Calculated properties

[r2SCAN (CP2K, relaxed, arrangements: 3, test path: True)] oxygen atom moving along the Si⁰–Si⁺–O linkage at the interface between (111) silicon and SiO2 (entry 21 of model E, Si–Si distance 2.38 Å, Si–O–Si angle 127°) subjected to -1.5% strain: migration barrier = 5.16 eV